- BaAgSeF (P4/nmm): DFT-r2SCAN u<sub>rms</sub>,∥c(F, 298 K) 0.119 Å, rms thermal displacement of F atoms normal to the c axis at 298 K 0.112 Å
- orthorhombic Ca<sub>3</sub>AsN (#62): DFT-r2SCAN RMS atomic displacement (N, a axis, 298 K) 0.079 Å, b-axis RMS displacement of N at 298 K 0.078 Å, u<sub>rms</sub>,∥c(N, 298 K) 0.080 Å
- monoclinic FeTh<sub>2</sub>Se<sub>5</sub> (#15): DFT-r2SCAN RMS atomic displacement (Se, a axis, 298 K) 0.090 Å, b-axis RMS displacement of Se at 298 K 0.098 Å, u<sub>rms</sub>,∥c(Se, 298 K) 0.094 Å
- orthorhombic MnOSe (#62): r²SCAN+rVV10 RMS atomic displacement (Mn, a axis, 298 K) 0.069 Å, b-axis RMS displacement of Mn at 298 K 0.074 Å, u<sub>rms</sub>,∥c(Mn, 298 K) 0.110 Å, RMS atomic displacement (O, a axis, 298 K) 0.081 Å, b-axis RMS displacement of O at 298 K 0.086 Å, u<sub>rms</sub>,∥c(O, 298 K) 0.111 Å
- trigonal cadmium metaarsenate (#162): DFT-r2SCAN u<sub>rms</sub>,∥c(Cd, 298 K) 0.069 Å, rms thermal displacement of Cd atoms normal to the c axis at 298 K 0.082 Å, u<sub>rms</sub>,∥c(As, 298 K) 0.067 Å, rms thermal displacement of As atoms normal to the c axis at 298 K 0.055 Å, u<sub>rms</sub>,∥c(O, 298 K) 0.077 Å, rms thermal displacement of O atoms normal to the c axis at 298 K 0.071 Å
- monoclinic Pb<sub>2</sub>UTeO<sub>8</sub> (#14): DFT-r2SCAN RMS atomic displacement (Te, a axis, 298 K) 0.071 Å, b-axis RMS displacement of Te at 298 K 0.063 Å, u<sub>rms</sub>,∥c(Te, 298 K) 0.064 Å, RMS atomic displacement (O, a axis, 298 K) 0.095 Å, b-axis RMS displacement of O at 298 K 0.098 Å, u<sub>rms</sub>,∥c(O, 298 K) 0.100 Å
- La3CoO6 (Cmc21): r²SCAN+U RMS atomic displacement (La, a axis, 298 K) 0.075 Å, b-axis RMS displacement of La at 298 K 0.077 Å, u<sub>rms</sub>,∥c(La, 298 K) 0.072 Å, RMS atomic displacement (Co, a axis, 298 K) 0.085 Å, b-axis RMS displacement of Co at 298 K 0.079 Å, u<sub>rms</sub>,∥c(Co, 298 K) 0.066 Å
- orthorhombic perovskite PrRhO<sub>3</sub>: DFT-r2SCAN RMS atomic displacement (Pr, a axis, 298 K) 0.067 Å, b-axis RMS displacement of Pr at 298 K 0.067 Å, u<sub>rms</sub>,∥c(Pr, 298 K) 0.072 Å, RMS atomic displacement (Rh, a axis, 298 K) 0.055 Å, b-axis RMS displacement of Rh at 298 K 0.054 Å, u<sub>rms</sub>,∥c(Rh, 298 K) 0.058 Å
- Sr2InSbO6 (P21/c): DFT-r2SCAN RMS atomic displacement (Sr, a axis, 298 K) 0.082 Å, b-axis RMS displacement of Sr at 298 K 0.086 Å, u<sub>rms</sub>,∥c(Sr, 298 K) 0.082 Å, RMS atomic displacement (In, a axis, 298 K) 0.059 Å, b-axis RMS displacement of In at 298 K 0.059 Å, u<sub>rms</sub>,∥c(In, 298 K) 0.060 Å
- orthorhombic BaCuF<sub>4</sub> (#36): DFT-r2SCAN RMS atomic displacement (F, a axis, 298 K) 0.127 Å, b-axis RMS displacement of F at 298 K 0.124 Å, u<sub>rms</sub>,∥c(F, 298 K) 0.119 Å
- La4N2Se2S (C2/m): DFT-r2SCAN RMS atomic displacement (Se, a axis, 298 K) 0.109 Å, b-axis RMS displacement of Se at 298 K 0.106 Å, u<sub>rms</sub>,∥c(Se, 298 K) 0.106 Å, RMS atomic displacement (S, a axis, 298 K) 0.094 Å, b-axis RMS displacement of S at 298 K 0.091 Å, u<sub>rms</sub>,∥c(S, 298 K) 0.096 Å
- orthorhombic iridium disulphide (#62): DFT-r2SCAN RMS atomic displacement (Ir, a axis, 298 K) 0.051 Å, b-axis RMS displacement of Ir at 298 K 0.049 Å, u<sub>rms</sub>,∥c(Ir, 298 K) 0.053 Å, RMS atomic displacement (S, a axis, 298 K) 0.062 Å, b-axis RMS displacement of S at 298 K 0.060 Å, u<sub>rms</sub>,∥c(S, 298 K) 0.062 Å
- Na3Sr3GaP4 (P63mc): r²SCAN+rVV10 u<sub>rms</sub>,∥c(Na, 298 K) 0.168 Å, rms thermal displacement of Na atoms normal to the c axis at 298 K 0.146 Å, u<sub>rms</sub>,∥c(Sr, 298 K) 0.097 Å, rms thermal displacement of Sr atoms normal to the c axis at 298 K 0.107 Å, u<sub>rms</sub>,∥c(Ga, 298 K) 0.098 Å, rms thermal displacement of Ga atoms normal to the c axis at 298 K 0.088 Å
- orthorhombic Sr<sub>2</sub>ZnP<sub>2</sub> (#36): r²SCAN+rVV10 RMS atomic displacement (Sr, a axis, 298 K) 0.093 Å, b-axis RMS displacement of Sr at 298 K 0.101 Å, u<sub>rms</sub>,∥c(Sr, 298 K) 0.102 Å, RMS atomic displacement (Zn, a axis, 298 K) 0.089 Å, b-axis RMS displacement of Zn at 298 K 0.130 Å, u<sub>rms</sub>,∥c(Zn, 298 K) 0.132 Å
- monoclinic NiGa<sub>2</sub>TeO<sub>6</sub> (#15): r²SCAN+U RMS atomic displacement (Te, a axis, 298 K) 0.072 Å, b-axis RMS displacement of Te at 298 K 0.066 Å, u<sub>rms</sub>,∥c(Te, 298 K) 0.068 Å, RMS atomic displacement (O, a axis, 298 K) 0.091 Å, b-axis RMS displacement of O at 298 K 0.088 Å, u<sub>rms</sub>,∥c(O, 298 K) 0.081 Å
- AlSiAsSe (P3m1): r²SCAN+rVV10 u<sub>rms</sub>,∥c(Se, 298 K) 0.129 Å, rms thermal displacement of Se atoms normal to the c axis at 298 K 0.094 Å